Formula	Symmetry	Case	Method	Remark	Result
AuCuSnBi	P3m1	under biaxial strain of +2% in the (11-20) plane	DFT-PBE	-	out-of-plane strain ε<sub>⊥</sub> for the (11-20) orientation -2.500 %
RbTa<sub>2</sub>O<sub>5</sub>	Cmmm	-	r2SCAN+rVV10	doubtful: it includes the strain energy of another functional's geometry	ΔH<sub>f</sub> -2.91 eV/atom
VHfSi<sub>2</sub>	Pmmm	-	DFT-PBEsol	-	mean atomic volume 14.9 A^3/atom
Fe6PtGe	P4/mmm	-	DFT-r2SCAN	-	net magnetic moment μ 2.06 μB per atom
Hf<sub>3</sub>Co<sub>3</sub>GeSi<sub>2</sub>	P-6	same cell size and shape as Ti<sub>3</sub>Co<sub>3</sub>GeSi<sub>2</sub>	AM05	-	mean density of states in a window of roughly ±0.2 eV centred on E<sub>F</sub> 0.600 states/eV per atom
TaSi<sub>3</sub>C<sub>4</sub>	P3m1	ε_[0001] = +1.6%, uniaxial	DFT-r2SCAN	-	mean density of states in a window of roughly ±0.2 eV centred on E<sub>F</sub> 0.309 states/eV per atom
ordered Ge<sub>0.2</sub>Si<sub>0.8</sub>C	I-4m2	ε_[110] = -2.4%, uniaxial	GFN1-xTB (tight binding)	-	harmonic average of the effective mass of holes over crystal directions 0.712 m₀; elastic strain energy 4.884 meV per atom; uniaxial normal stress (compression negative) -5.594 GPa
rhombohedral Sb	R-3m	+1.2% biaxial strain in the (0001) plane	DFT-PBEsol	-	out-of-plane strain ε<sub>⊥</sub> for the (0001) orientation -1.281 %
K<sub>2</sub>Sn<sub>2</sub>PSb	P3m1	-	PET-MAD-S 1.6 (machine-learned potential)	-	min. optical phonon freq. at Γ (imag. as negative) 40.99 cm⁻¹
Zn<sub>6</sub>S<sub>5</sub>Se	P3m1	under biaxial strain of +0.75% in the (0001) plane	PET-OMat-S (machine-learned potential)	-	elastic strain energy 1.020 meV per atom; average in-plane normal stress (+ tensile, − compressive) 1.036 GPa
Si3Sb4	P63/m	+3% uniaxial strain along [1-100], other dimensions held	DFT-PBEsol	-	elastic strain energy 4.372 meV per atom; uniaxial normal stress (compression negative) 1.508 GPa
GeS	-	freestanding sheet, biaxial in-plane strain ε = +1%	DFT-PBE	-	elastic strain energy 0.753 meV per atom; mean in-plane 2D stress (positive = tensile) 0.452 N/m